DFT results

## W2Rh2C in R-3m
AM05 results
average DOS within approximately ±0.2 eV of the Fermi level: 0.782 states/eV per atom

## Rh2InGe3 in Fmm2
AM05 results
average DOS within approximately ±0.2 eV of the Fermi level: 0.431 states/eV per atom

## Ge2SbGaTe5 in P3m1, +1.6% biaxial strain in the (0001) plane, other dimensions held
GGA-PBE results
average DOS within approximately ±0.2 eV of the Fermi level: 0.252 states/eV per atom

## hexagonal niobium diboride, +0.5% strain applied along the [1-100] axis
r²SCAN results
average DOS within approximately ±0.2 eV of the Fermi level: 0.326 states/eV per atom
Fermi-surface average of v_F: 8.507 10⁵ m/s
strain energy: 0.416 meV/atom
uniaxial tensile stress (negative in compression): 2.715 GPa